HSE06 hybrid DFT gives an O vacancy near the interface of amorphous HfO2 on amorphous SiO2 (2.7 Å into the amorphous HfO2 from interface 1, at a site bonded to 3 Hf) (remark: one site in one model; this method missed its lab check) a Fermi contact coupling of 177Hf at the atom carrying the most spin, charge state +1 of 151.4 MHz.